Relaxed structures from a DFT study of interstitial O at the Sb core of the 30° Shockley partial in GaSb (F-43m)

They can include metastable forms and reference structures, such as a clean host or a free molecule. Learned potentials proposed many of the starting structures, and made any amorphous part.

The defect in the dipole's cell (Ga288OSb288, charge -2), relaxed in r2SCAN:
577
Lattice="23.1983 -21.2788 1.0439 21.9976 21.2788 -0.9209 0 0 17.3492" pbc="T T T"
Sb 13.552 10.214 -0.368
Ga 13.575 7.55 -0.304
Ga 31.088 11.113 -0.32
Sb 18.613 6.633 -0.184
Sb 26.144 6.631 -0.161
Ga 21.123 7.511 -0.155
Ga 28.636 7.524 -0.223
Sb 21.1 10.169 -0.171
Sb 28.608 10.179 -0.231
Ga 16.071 11.076 -0.238
Ga 23.607 11.055 -0.171
Sb 16.084 13.734 -0.212
Ga 26.122 14.608 -0.173
Sb 23.72 3.084 -0.071
Ga 18.668 3.974 -0.111
Ga 26.21 3.977 -0.101
Sb 23.616 13.713 -0.137
Ga 18.606 14.603 -0.142
Sb 18.661 17.258 -0.056
Sb 26.168 17.263 -0.099
Ga 21.183 18.152 -0.031
Sb 13.799 -0.455 0.144
Ga 16.29 0.444 0.075
Ga 23.84 0.429 0.056
Sb 8.897 2.702 0.132
Ga 13.98 -3.1 0.29
Ga 29.068 -3.103 0.273
Sb 31.698 -7.518 0.447
Sb 34.228 -3.884 0.439
Ga 11.548 -6.581 0.486
Ga 34.214 -6.571 0.545
Sb 11.483 -3.921 0.473
Sb 9.077 -7.528 0.626
Ga 6.665 -3.074 0.71
Sb 6.865 -0.39 0.774
Ga 36.772 -3.039 0.932
Ga 4.386 0.461 1.007
Sb 44.571 -0.461 1.18
Ga 42.104 0.446 1.247
Sb 4.645 3.125 1.312
Sb 36.928 -0.391 1.407
Ga 7.173 4.11 1.494
Ga 37.319 4.058 1.622
Sb 7.204 6.733 1.555
Sb 37.361 6.696 1.655
Ga 9.761 7.524 1.728
Sb 34.833 3.223 1.823
Ga 32.367 7.583 1.792
Sb 32.347 10.222 1.814
Ga 12.274 11.11 1.773
Sb 12.425 3.061 1.909
Sb 14.837 6.637 1.895
Sb 29.896 6.642 1.934
Sb 17.328 10.182 1.945
Ga 27.356 11.057 1.949
Ga 14.914 3.971 2.015
Ga 29.952 3.986 2.005
Sb 22.387 6.624 2.022
Ga 17.346 7.521 1.974
Ga 24.886 7.511 2.008
Sb 24.858 10.166 1.994
Ga 19.842 11.059 1.995
Sb 19.855 13.718 2.029
Sb 27.353 13.709 1.983
Ga 22.367 14.604 2.041
Sb 32.518 -0.44 2.132
Sb 19.951 3.089 2.078
Sb 27.471 3.087 2.069
Ga 22.45 3.968 2.085
Sb 22.421 17.261 2.124
Ga 24.933 18.167 2.09
Sb 25.138 -0.462 2.217
Sb 17.594 -0.449 2.247
Ga 20.082 0.435 2.222
Ga 27.627 0.432 2.173
Ga 12.485 0.403 2.296
Sb 20.264 -18.169 2.386
Ga 22.773 -17.275 2.358
Sb 22.845 -14.618 2.439
Ga 22.837 -6.648 2.448
Sb 22.774 -3.993 2.375
Ga 17.73 -3.101 2.383
Ga 25.277 -3.116 2.382
Ga 17.856 -13.705 2.495
Ga 25.36 -13.737 2.457
Sb 17.859 -11.056 2.517
Sb 25.38 -11.079 2.486
Ga 20.359 -10.178 2.478
Ga 27.903 -10.216 2.537
Sb 27.888 -7.551 2.506
Sb 20.334 -7.526 2.457
Ga 15.308 -6.639 2.518
Sb 15.245 -3.991 2.457
Sb 30.355 -3.988 2.485
Ga 32.863 -3.058 2.534
Ga 12.844 -10.167 2.621
Sb 12.813 -7.519 2.624
Ga 30.399 -6.649 2.588
Sb 32.961 -11.08 2.715
Ga 10.318 -3.057 2.734
Ga 34.804 0.71 2.658
Sb 35.486 -7.492 2.753
Ga 7.839 -6.649 2.816
Sb 7.852 -4.005 2.869
Ga 38.018 -6.648 2.99
Ga 8.096 0.482 3.013
Sb 38.066 -3.988 3.075
Ga 40.615 -3.126 3.167
Sb 3.099 -0.44 3.165
Ga 0.613 0.452 3.248
Sb 40.877 -0.472 3.4
Ga 38.413 0.393 3.505
Sb 10.402 -0.566 3.554
Sb 8.405 3.096 3.666
Sb 38.54 3.084 3.733
Ga 36.114 7.584 3.832
Sb 11.009 6.573 3.929
Ga 10.995 3.877 3.967
Ga 33.628 4.179 3.982
Sb 33.596 6.787 3.972
Ga 13.526 7.5 4.029
Sb 13.529 10.182 3.968
Ga 31.097 11.072 4.01
Ga 28.642 7.52 4.11
Sb 28.607 10.169 4.104
Ga 16.05 11.063 4.101
Sb 16.068 13.73 4.129
Sb 16.202 3.071 4.202
Sb 31.214 3.093 4.156
Ga 18.693 3.974 4.24
Ga 26.209 3.967 4.233
Sb 18.62 6.631 4.156
Sb 26.149 6.623 4.173
Ga 21.126 7.511 4.184
Sb 21.1 10.167 4.165
Ga 23.605 11.054 4.167
Sb 23.611 13.71 4.199
Ga 18.592 14.599 4.201
Ga 26.113 14.606 4.164
Sb 26.156 17.262 4.239
Ga 31.279 0.41 4.311
Sb 23.721 3.079 4.263
Sb 18.645 17.258 4.293
Ga 21.168 18.155 4.306
Sb 21.385 -0.455 4.388
Sb 28.812 -0.46 4.395
Ga 16.37 0.416 4.436
Ga 23.874 0.425 4.374
Sb 24.022 -18.163 4.512
Ga 26.556 -17.269 4.521
Ga 21.505 -3.108 4.53
Sb 13.893 -0.468 4.474
Ga 19.023 -17.272 4.572
Sb 19.091 -14.615 4.645
Sb 26.615 -14.608 4.632
Ga 21.594 -13.729 4.614
Sb 21.609 -11.072 4.644
Sb 24.098 -7.537 4.627
Ga 19.075 -6.642 4.623
Sb 19.012 -3.99 4.55
Sb 26.551 -4.009 4.575
Ga 14.005 -3.118 4.645
Ga 29.054 -3.106 4.617
Sb 29.164 -11.043 4.748
Ga 16.608 -10.172 4.693
Ga 24.117 -10.193 4.651
Sb 16.58 -7.526 4.674
Ga 26.61 -6.666 4.659
Ga 29.129 -13.698 4.753
Sb 14.114 -11.059 4.764
Sb 31.703 -7.498 4.789
Sb 11.553 -4.083 4.839
Sb 34.245 -3.878 4.775
Ga 31.695 -10.173 4.855
Ga 11.595 -6.71 4.852
Ga 34.223 -6.563 4.882
Sb 9.088 -7.564 4.955
Ga 6.654 -3.094 5.077
Ga 36.812 -3.078 5.248
Sb 6.783 -0.425 5.176
Ga 34.889 0.707 5.17
Ga 4.325 0.456 5.374
Sb 44.526 -0.454 5.524
Ga 42.044 0.447 5.62
Sb 37.167 -0.459 5.688
Sb 4.585 3.112 5.657
Ga 7.13 3.998 5.803
Ga 37.343 4.068 5.91
Sb 7.194 6.657 5.874
Sb 37.368 6.705 5.977
Sb 34.873 3.205 6.072
Ga 9.736 7.496 6.054
Ga 12.263 11.096 6.107
Sb 12.334 2.998 6.201
Sb 14.812 6.604 6.222
Ga 32.36 7.58 6.177
Sb 32.349 10.213 6.172
Ga 14.853 3.931 6.312
Ga 29.943 3.983 6.305
Sb 29.888 6.638 6.274
Ga 17.328 7.499 6.305
Ga 24.889 7.504 6.341
Sb 17.315 10.162 6.278
Sb 24.853 10.157 6.33
Ga 19.831 11.042 6.33
Ga 27.35 11.039 6.285
Sb 27.339 13.686 6.316
Sb 32.745 -0.376 6.417
Sb 19.973 3.085 6.421
Sb 27.463 3.083 6.41
Ga 22.466 3.968 6.427
Sb 22.391 6.622 6.358
Sb 19.846 13.7 6.362
Ga 22.356 14.59 6.376
Ga 24.91 18.147 6.426
Sb 22.403 17.246 6.456
Sb 17.686 -0.464 6.581
Sb 25.106 -0.471 6.577
Ga 20.153 0.434 6.556
Ga 27.578 0.428 6.552
Sb 20.253 -18.166 6.725
Ga 22.767 -17.271 6.691
Sb 22.771 -3.997 6.715
Ga 17.766 -3.117 6.723
Ga 25.274 -3.126 6.726
Ga 12.6 0.365 6.662
Sb 22.837 -14.613 6.779
Ga 17.863 -13.701 6.826
Ga 25.351 -13.727 6.799
Sb 25.378 -11.067 6.829
Ga 20.361 -10.178 6.816
Sb 20.333 -7.526 6.796
Ga 22.835 -6.651 6.789
Sb 15.286 -4.016 6.791
Sb 30.378 -3.958 6.821
Sb 17.861 -11.054 6.855
Ga 27.891 -10.175 6.903
Sb 27.891 -7.517 6.857
Ga 15.335 -6.665 6.857
Ga 30.411 -6.624 6.929
Ga 32.891 -3.012 6.859
Sb 32.951 -11.101 7.049
Ga 12.87 -10.248 6.965
Sb 12.869 -7.624 6.965
Sb 35.475 -7.502 7.093
Ga 7.833 -6.708 7.144
Ga 10.342 -3.284 7.075
Sb 7.832 -4.072 7.211
Ga 38.003 -6.65 7.338
Sb 38.04 -3.986 7.439
Ga 7.952 0.437 7.414
Ga 40.582 -3.115 7.511
Sb 3.038 -0.462 7.497
Ga 0.583 0.452 7.574
Sb 10.322 -0.695 7.665
Sb 40.749 -0.449 7.775
Ga 38.268 0.492 7.933
Sb 8.41 3.043 7.933
Sb 38.504 3.152 8.082
Ga 36.124 7.545 8.18
Ga 10.996 3.862 8.295
Ga 33.642 4.011 8.297
Sb 10.997 6.557 8.256
Sb 33.631 6.666 8.301
Sb 13.521 10.167 8.301
Ga 31.087 11.07 8.348
Ga 13.518 7.485 8.359
Sb 28.604 10.156 8.442
Ga 16.044 11.045 8.435
Sb 16.181 3.073 8.513
Sb 31.177 3.118 8.487
Sb 18.614 6.628 8.489
Sb 26.142 6.622 8.513
Ga 21.123 7.506 8.518
Ga 28.635 7.506 8.451
Sb 21.093 10.161 8.502
Ga 23.599 11.043 8.503
Sb 16.065 13.71 8.46
Sb 23.598 13.698 8.536
Ga 18.587 14.587 8.53
Ga 26.102 14.583 8.499
Ga 31.4 0.475 8.56
Sb 23.727 3.078 8.607
Ga 18.68 3.972 8.561
Ga 26.214 3.97 8.575
Sb 18.639 17.245 8.615
Sb 26.129 17.235 8.57
Ga 21.157 18.141 8.636
Sb 28.909 -0.452 8.698
Ga 16.456 0.429 8.735
Ga 23.86 0.424 8.733
Sb 14.009 -0.489 8.79
Sb 21.383 -0.459 8.753
Sb 24 -18.166 8.851
Ga 19.015 -17.265 8.912
Ga 26.526 -17.271 8.867
Sb 19.02 -3.999 8.901
Sb 26.558 -4.002 8.923
Ga 21.51 -3.112 8.875
Sb 19.083 -14.607 8.988
Sb 26.605 -14.615 8.969
Ga 21.59 -13.725 8.958
Sb 21.608 -11.068 8.987
Ga 16.606 -10.188 9.038
Ga 24.118 -10.19 8.996
Sb 16.584 -7.538 9.025
Sb 24.101 -7.533 8.971
Ga 19.077 -6.651 8.969
Ga 26.616 -6.664 9.018
Ga 14.04 -3.149 8.964
Ga 29.064 -3.102 8.953
Ga 29.132 -13.743 9.08
Sb 14.118 -11.095 9.128
Sb 29.165 -11.077 9.081
Sb 31.696 -7.509 9.128
Sb 34.227 -3.879 9.116
Ga 31.69 -10.189 9.19
Ga 11.625 -6.828 9.158
Ga 34.213 -6.567 9.222
Sb 11.628 -4.222 9.151
Sb 9.09 -7.582 9.288
Ga 6.625 -3.138 9.404
Sb 6.659 -0.466 9.532
Ga 36.773 -3.035 9.607
Ga 4.219 0.451 9.704
Sb 44.518 -0.468 9.836
Ga 42.066 0.448 9.913
Sb 4.566 3.094 9.987
Sb 36.934 -0.388 10.081
Ga 7.136 3.933 10.087
Sb 7.197 6.598 10.208
Ga 37.319 4.059 10.305
Sb 37.358 6.697 10.345
Ga 9.731 7.47 10.392
Ga 12.258 11.084 10.441
Sb 12.369 3.017 10.532
Sb 34.833 3.223 10.502
Ga 32.368 7.57 10.47
Sb 32.351 10.206 10.491
Ga 14.874 3.954 10.643
Sb 14.818 6.618 10.555
Sb 29.895 6.636 10.612
Ga 17.333 7.505 10.642
Sb 17.313 10.166 10.617
Ga 27.35 11.038 10.618
Sb 27.342 13.684 10.648
Sb 10.364 -0.717 10.651
Sb 27.471 3.086 10.748
Ga 29.953 3.982 10.684
Sb 22.387 6.621 10.694
Ga 24.886 7.503 10.681
Sb 24.852 10.155 10.667
Ga 19.828 11.043 10.668
Sb 19.834 13.701 10.702
Ga 22.344 14.582 10.714
Sb 32.519 -0.44 10.811
Sb 19.957 3.087 10.753
Ga 22.454 3.967 10.759
Sb 22.379 17.237 10.794
Ga 24.884 18.124 10.756
Sb 17.662 -0.456 10.938
Sb 25.136 -0.46 10.906
Ga 12.737 0.398 10.924
Ga 20.132 0.437 10.909
Ga 27.625 0.431 10.856
Ga 22.749 -17.269 11.025
Sb 20.245 -18.168 11.057
Sb 22.84 -14.615 11.119
Ga 25.359 -13.737 11.144
Sb 20.333 -7.526 11.144
Ga 22.835 -6.648 11.132
Sb 15.284 -4.007 11.141
Sb 22.775 -3.993 11.06
Ga 17.764 -3.11 11.063
Ga 25.276 -3.113 11.066
Ga 17.854 -13.707 11.175
Sb 17.857 -11.057 11.203
Sb 25.378 -11.081 11.172
Ga 20.357 -10.179 11.16
Sb 27.89 -7.571 11.206
Ga 15.329 -6.658 11.199
Sb 30.353 -3.991 11.165
Ga 32.86 -3.06 11.213
Ga 12.868 -10.239 11.319
Ga 27.91 -10.245 11.262
Sb 12.862 -7.61 11.333
Ga 30.396 -6.654 11.272
Ga 10.37 -3.292 11.283
Ga 34.807 0.708 11.335
Sb 32.946 -11.121 11.384
Sb 35.476 -7.512 11.425
Ga 7.842 -6.718 11.476
Sb 7.855 -4.086 11.518
Ga 8.098 0.355 11.636
Ga 38.007 -6.66 11.663
Sb 38.059 -3.997 11.749
Ga 40.607 -3.133 11.843
Sb 2.949 -0.488 11.822
Ga 0.504 0.443 11.92
Sb 40.874 -0.478 12.081
Ga 38.413 0.389 12.187
Sb 8.48 2.959 12.19
Sb 38.539 3.08 12.414
Ga 36.114 7.584 12.532
Ga 11.033 3.853 12.646
Sb 11.003 6.547 12.591
Sb 13.521 10.169 12.638
Ga 33.631 4.18 12.663
Sb 33.595 6.788 12.655
Ga 13.521 7.488 12.697
Ga 31.101 11.068 12.685
Sb 31.215 3.094 12.836
Sb 18.614 6.629 12.825
Sb 26.149 6.624 12.849
Ga 28.642 7.522 12.786
Sb 21.093 10.158 12.837
Sb 28.608 10.171 12.779
Ga 23.597 11.039 12.839
Ga 16.043 11.054 12.775
Sb 16.06 13.722 12.803
Ga 26.095 14.572 12.831
Sb 16.17 3.088 12.856
Sb 23.719 3.083 12.941
Ga 18.674 3.974 12.9
Ga 26.208 3.969 12.91
Ga 21.121 7.504 12.855
Sb 23.595 13.69 12.87
Ga 18.586 14.591 12.878
Sb 26.115 17.218 12.897
Ga 31.28 0.411 12.99
Sb 18.637 17.25 12.97
Ga 21.159 18.144 12.988
Sb 21.379 -0.451 13.095
Sb 28.814 -0.46 13.075
Ga 16.371 0.437 13.068
Ga 23.868 0.43 13.065
Sb 23.973 -18.179 13.181
Ga 26.497 -17.287 13.189
Sb 19.012 -3.985 13.247
Ga 21.505 -3.104 13.215
Sb 13.901 -0.447 13.164
Ga 19.021 -17.274 13.253
Sb 19.088 -14.617 13.325
Sb 26.614 -14.638 13.316
Ga 21.59 -13.731 13.295
Sb 21.607 -11.074 13.325
Ga 24.115 -10.195 13.334
Sb 24.097 -7.538 13.309
Ga 26.608 -6.665 13.343
Ga 19.072 -6.638 13.31
Sb 26.55 -4.008 13.256
Ga 14.01 -3.106 13.291
Ga 29.053 -3.106 13.295
Sb 29.187 -11.178 13.445
Ga 16.606 -10.169 13.38
Sb 16.578 -7.521 13.37
Sb 34.241 -3.894 13.45
Ga 29.188 -13.889 13.486
Sb 14.114 -11.058 13.487
Ga 31.686 -10.216 13.531
Sb 31.698 -7.531 13.462
Ga 11.595 -6.696 13.485
Sb 11.561 -4.061 13.495
Sb 9.095 -7.57 13.63
Ga 34.216 -6.583 13.556
Ga 6.617 -3.204 13.707
Sb 6.652 -0.559 13.699
Ga 34.893 0.703 13.849
Ga 36.809 -3.087 13.924
Ga 4.221 0.397 13.965
Sb 44.508 -0.467 14.23
Ga 42.032 0.44 14.313
Sb 4.505 3.03 14.299
Sb 37.169 -0.467 14.369
Ga 7.119 3.565 14.382
Ga 37.346 4.063 14.595
Sb 7.26 6.351 14.627
Sb 10.185 -0.552 14.721
Sb 37.369 6.699 14.667
Ga 9.731 7.436 14.738
Sb 34.876 3.201 14.751
Ga 12.254 11.073 14.782
Sb 12.35 3.051 14.914
Sb 14.825 6.636 14.895
Ga 32.361 7.595 14.857
Sb 32.345 10.232 14.858
Ga 14.856 3.971 14.984
Ga 29.944 3.992 14.981
Sb 22.387 6.624 15.032
Sb 29.89 6.648 14.952
Ga 17.341 7.514 14.978
Ga 24.887 7.508 15.016
Sb 17.323 10.174 14.952
Sb 24.856 10.162 15.004
Ga 19.838 11.047 15.004
Ga 27.354 11.052 14.959
Sb 19.852 13.704 15.038
Sb 27.346 13.702 14.986
Sb 32.748 -0.382 15.091
Sb 19.952 3.091 15.091
Sb 27.464 3.089 15.086
Ga 22.451 3.969 15.099
Ga 22.362 14.59 15.052
Sb 22.411 17.244 15.132
Ga 24.922 18.135 15.108
Ga 20.09 0.438 15.243
Ga 27.579 0.434 15.23
Sb 25.105 -0.464 15.259
Sb 17.598 -0.442 15.278
Ga 12.535 0.404 15.293
Sb 20.25 -18.173 15.406
Ga 22.763 -17.278 15.378
Sb 22.769 -3.994 15.396
Ga 17.737 -3.095 15.403
Ga 25.271 -3.117 15.401
Sb 22.836 -14.621 15.456
Ga 17.861 -13.701 15.506
Ga 25.353 -13.741 15.477
Sb 17.86 -11.053 15.537
Sb 25.383 -11.079 15.502
Ga 20.358 -10.177 15.496
Sb 20.331 -7.525 15.479
Sb 27.898 -7.543 15.52
Ga 15.309 -6.633 15.537
Ga 22.832 -6.648 15.467
Sb 15.252 -3.982 15.475
Sb 30.379 -3.969 15.493
Ga 32.891 -3.019 15.532
Ga 27.906 -10.21 15.558
Ga 30.412 -6.637 15.598
Ga 10.284 -3.02 15.621
Sb 32.94 -11.148 15.72
Ga 12.846 -10.168 15.662
Sb 12.818 -7.52 15.673
O 7.907 2.381 15.664
Sb 35.469 -7.52 15.767
Ga 7.84 -6.678 15.814
Ga 7.977 0.417 15.778
Sb 7.849 -4.039 15.861
Ga 37.999 -6.658 16.014
Sb 38.04 -3.993 16.116
Ga 40.585 -3.121 16.193
Sb 3.091 -0.479 16.19
Ga 0.627 0.44 16.255
Sb 40.755 -0.456 16.47
Ga 38.273 0.483 16.617
Sb 38.512 3.142 16.761
Sb 11.068 6.663 16.944
Ga 36.115 7.569 16.854
Ga 33.642 4.016 16.971
Sb 33.63 6.673 16.976
Ga 11.138 4.019 17.053
Ga 31.404 0.476 17.231
Sb 16.16 3.096 17.195
Sb 31.179 3.121 17.16
Sb 21.355 -0.453 17.424
Sb 28.914 -0.452 17.369
Sb 24.017 -18.176 17.528
Ga 21.494 -3.106 17.548
Ga 19.021 -17.27 17.594
Ga 26.546 -17.29 17.554
Sb 26.618 -14.63 17.637
Ga 21.591 -13.729 17.632
Sb 24.104 -7.534 17.639
Ga 19.064 -6.641 17.642
Sb 19.001 -3.988 17.575
Sb 26.56 -4.001 17.586
Sb 19.086 -14.612 17.662
Ga 29.161 -13.79 17.713
Sb 21.611 -11.072 17.658
Sb 29.178 -11.11 17.728
Ga 16.599 -10.173 17.711
Ga 24.119 -10.192 17.663
Sb 16.568 -7.523 17.697
Ga 26.617 -6.661 17.67
Sb 14.104 -11.062 17.801
Ga 31.694 -10.199 17.857
